Within r2SCAN+rVV10, amorphous Si0.458C0.153N0.389:H (28 at.% H, mass density 2.725 g cm⁻³) (remark: a learned potential made the glass) is found to have a Young's modulus of 201 GPa, a mean bond length of 1.789 Å, a formation energy of -0.505 eV/atom and a pressure of 5.8 GPa.
amorphous Si:H (12 at.% H, mass density 2.281 g cm⁻³) was studied in r2SCAN+rVV10 (remark: a learned potential made the glass), where its Young's modulus equals 105 GPa, its mean coordination equals 4.02, its mean bond length equals 2.341 Å, its formation energy equals 0.248 eV/atom and its pressure equals 2.3 GPa.